Crystal; Space group; Functional; Result
Br4Cl2Cs2Ir; I4/mmm, #139; r2SCAN+rVV10; "one-dimensional rms displacement of Cs atoms at 0 K 0.050 angstrom; one-dimensional rms displacement of Ir atoms at 0 K 0.038 angstrom; one-dimensional rms displacement of Br atoms at 0 K 0.052 angstrom; one-dimensional rms displacement of Cl atoms at 0 K 0.062 angstrom"
AgAl5Te8; P-42m, #111; r2SCAN+rVV10; "one-dimensional rms displacement of Ag atoms at 0 K 0.052 angstrom; one-dimensional rms displacement of Al atoms at 0 K 0.055 angstrom; one-dimensional rms displacement of Te atoms at 0 K 0.042 angstrom"
GaNaO2; R-3m, #166; r2SCAN; "one-dimensional rms displacement of Na atoms at 0 K 0.057 angstrom; one-dimensional rms displacement of Ga atoms at 0 K 0.035 angstrom; one-dimensional rms displacement of O atoms at 0 K 0.052 angstrom"
AlCuHg2S4; I-4, #82; r2SCAN; "one-dimensional rms displacement of Cu atoms at 0 K 0.054 angstrom; one-dimensional rms displacement of Hg atoms at 0 K 0.045 angstrom; one-dimensional rms displacement of Al atoms at 0 K 0.052 angstrom; one-dimensional rms displacement of S atoms at 0 K 0.052 angstrom"
CuO4RhZn; Imma, #74; r2SCAN; "one-dimensional rms displacement of Cu atoms at 0 K 0.036 angstrom; one-dimensional rms displacement of Zn atoms at 0 K 0.041 angstrom; one-dimensional rms displacement of Rh atoms at 0 K 0.029 angstrom; one-dimensional rms displacement of O atoms at 0 K 0.052 angstrom"
MgPt(BO3)2; R-3; r2SCAN; "one-dimensional rms displacement of Mg atoms at 0 K 0.049 angstrom; one-dimensional rms displacement of Pt atoms at 0 K 0.024 angstrom; one-dimensional rms displacement of B atoms at 0 K 0.049 angstrom; one-dimensional rms displacement of O atoms at 0 K 0.051 angstrom"
CV2; P-3m1, #164; r2SCAN; "one-dimensional rms displacement of V atoms at 0 K 0.036 angstrom; one-dimensional rms displacement of C atoms at 0 K 0.049 angstrom"
Cr4InMnS8; F-43m, #216; r2SCAN; "one-dimensional rms displacement of Mn atoms at 0 K 0.047 angstrom; one-dimensional rms displacement of In atoms at 0 K 0.039 angstrom; one-dimensional rms displacement of Cr atoms at 0 K 0.043 angstrom; one-dimensional rms displacement of S atoms at 0 K 0.049 angstrom"
Na2BeF4; P21/c; r2SCAN; "one-dimensional rms displacement of Na atoms at 0 K 0.066 angstrom; one-dimensional rms displacement of Be atoms at 0 K 0.063 angstrom; one-dimensional rms displacement of F atoms at 0 K 0.068 angstrom"
CrMg6S8; Fm-3m, #225; r2SCAN; "one-dimensional rms displacement of Mg atoms at 0 K 0.061 angstrom; one-dimensional rms displacement of Cr atoms at 0 K 0.059 angstrom; one-dimensional rms displacement of S atoms at 0 K 0.052 angstrom"
FeSeS; Pmn21; r2SCAN; "one-dimensional rms displacement of Fe atoms at 0 K 0.035 angstrom; one-dimensional rms displacement of Se atoms at 0 K 0.034 angstrom; one-dimensional rms displacement of S atoms at 0 K 0.042 angstrom"
HfO8Si2Zr; I-4m2, #119; r2SCAN; "one-dimensional rms displacement of Hf atoms at 0 K 0.026 angstrom; one-dimensional rms displacement of Zr atoms at 0 K 0.030 angstrom; one-dimensional rms displacement of Si atoms at 0 K 0.038 angstrom; one-dimensional rms displacement of O atoms at 0 K 0.053 angstrom"
Mg6ZrS8; Fm-3m; r2SCAN; "one-dimensional rms displacement of Mg atoms at 0 K 0.060 angstrom; one-dimensional rms displacement of Zr atoms at 0 K 0.041 angstrom; one-dimensional rms displacement of S atoms at 0 K 0.051 angstrom"
BaPdSn3; I4mm, #107; r2SCAN; "one-dimensional rms displacement of Ba atoms at 0 K 0.041 angstrom; one-dimensional rms displacement of Pd atoms at 0 K 0.040 angstrom; one-dimensional rms displacement of Sn atoms at 0 K 0.040 angstrom"
Hf5ZnSb3; P63/mcm; r2SCAN; "one-dimensional rms displacement of Hf atoms at 0 K 0.031 angstrom; one-dimensional rms displacement of Zn atoms at 0 K 0.040 angstrom; one-dimensional rms displacement of Sb atoms at 0 K 0.033 angstrom"
HfSiV; P4/nmm, #129; r2SCAN; "one-dimensional rms displacement of Hf atoms at 0 K 0.028 angstrom; one-dimensional rms displacement of V atoms at 0 K 0.038 angstrom; one-dimensional rms displacement of Si atoms at 0 K 0.044 angstrom"
NaLiNb2Se4; P-3m1; r2SCAN; "one-dimensional rms displacement of Na atoms at 0 K 0.067 angstrom; one-dimensional rms displacement of Li atoms at 0 K 0.098 angstrom; one-dimensional rms displacement of Nb atoms at 0 K 0.034 angstrom; one-dimensional rms displacement of Se atoms at 0 K 0.038 angstrom"
Mg3ZnO4; Cmmm; r2SCAN; "one-dimensional rms displacement of Mg atoms at 0 K 0.047 angstrom; one-dimensional rms displacement of Zn atoms at 0 K 0.040 angstrom; one-dimensional rms displacement of O atoms at 0 K 0.052 angstrom"
C4H8Li2O8; P-1, #2; r2SCAN+rVV10; "one-dimensional rms displacement of Li atoms at 0 K 0.086 angstrom; one-dimensional rms displacement of H atoms at 0 K 0.129 angstrom; one-dimensional rms displacement of C atoms at 0 K 0.057 angstrom; one-dimensional rms displacement of O atoms at 0 K 0.070 angstrom"
AsBaS4Tl; P21/m, #11; r2SCAN+rVV10; "one-dimensional rms displacement of Tl atoms at 0 K 0.049 angstrom; one-dimensional rms displacement of Ba atoms at 0 K 0.043 angstrom; one-dimensional rms displacement of As atoms at 0 K 0.044 angstrom; one-dimensional rms displacement of S atoms at 0 K 0.061 angstrom"
Li2ZnGeO4; Pmn21; r2SCAN; "one-dimensional rms displacement of Li atoms at 0 K 0.078 angstrom; one-dimensional rms displacement of Zn atoms at 0 K 0.043 angstrom; one-dimensional rms displacement of Ge atoms at 0 K 0.036 angstrom; one-dimensional rms displacement of O atoms at 0 K 0.055 angstrom"
CuMgSe4Zn2; I-42m, #121; r2SCAN; "one-dimensional rms displacement of Cu atoms at 0 K 0.051 angstrom; one-dimensional rms displacement of Mg atoms at 0 K 0.062 angstrom; one-dimensional rms displacement of Zn atoms at 0 K 0.050 angstrom; one-dimensional rms displacement of Se atoms at 0 K 0.045 angstrom"
Ni6O7; P-1, #2; r2SCAN+U; "one-dimensional rms displacement of Ni atoms at 0 K 0.037 angstrom; one-dimensional rms displacement of O atoms at 0 K 0.052 angstrom"
AsLiO4Rb2; Cmc21, #36; r2SCAN; "one-dimensional rms displacement of Rb atoms at 0 K 0.052 angstrom; one-dimensional rms displacement of Li atoms at 0 K 0.081 angstrom; one-dimensional rms displacement of As atoms at 0 K 0.040 angstrom; one-dimensional rms displacement of O atoms at 0 K 0.069 angstrom"
BC4CuN4; P-43m, #215; r2SCAN; "one-dimensional rms displacement of Cu atoms at 0 K 0.056 angstrom; one-dimensional rms displacement of B atoms at 0 K 0.063 angstrom; one-dimensional rms displacement of C atoms at 0 K 0.073 angstrom; one-dimensional rms displacement of N atoms at 0 K 0.081 angstrom"
vacancy-ordered double perovskite Br6PdRb2; -; r2SCAN+rVV10; "one-dimensional rms displacement of Rb atoms at 0 K 0.058 angstrom; one-dimensional rms displacement of Pd atoms at 0 K 0.038 angstrom; one-dimensional rms displacement of Br atoms at 0 K 0.054 angstrom"
CrCs2F6; Fm-3m, #225; r2SCAN+U; "one-dimensional rms displacement of Cs atoms at 0 K 0.050 angstrom; one-dimensional rms displacement of Cr atoms at 0 K 0.048 angstrom; one-dimensional rms displacement of F atoms at 0 K 0.075 angstrom"
O4PdS; P42/m, #84; r2SCAN; "one-dimensional rms displacement of Pd atoms at 0 K 0.037 angstrom; one-dimensional rms displacement of S atoms at 0 K 0.042 angstrom; one-dimensional rms displacement of O atoms at 0 K 0.059 angstrom"
CaCu3O12Ti4; Im-3, #204; r2SCAN; "one-dimensional rms displacement of Ca atoms at 0 K 0.050 angstrom; one-dimensional rms displacement of Cu atoms at 0 K 0.039 angstrom; one-dimensional rms displacement of Ti atoms at 0 K 0.041 angstrom; one-dimensional rms displacement of O atoms at 0 K 0.053 angstrom"
MnN3Sr2; Cmce, #64; r2SCAN; "one-dimensional rms displacement of Sr atoms at 0 K 0.040 angstrom; one-dimensional rms displacement of Mn atoms at 0 K 0.036 angstrom; one-dimensional rms displacement of N atoms at 0 K 0.061 angstrom"
Tl4CdI6; P4/mnc; r2SCAN+rVV10; "one-dimensional rms displacement of Tl atoms at 0 K 0.050 angstrom; one-dimensional rms displacement of Cd atoms at 0 K 0.052 angstrom; one-dimensional rms displacement of I atoms at 0 K 0.048 angstrom"
CrO6TeTm; P-31c, #163; r2SCAN+U; "one-dimensional rms displacement of Tm atoms at 0 K 0.030 angstrom; one-dimensional rms displacement of Cr atoms at 0 K 0.035 angstrom; one-dimensional rms displacement of Te atoms at 0 K 0.027 angstrom; one-dimensional rms displacement of O atoms at 0 K 0.052 angstrom"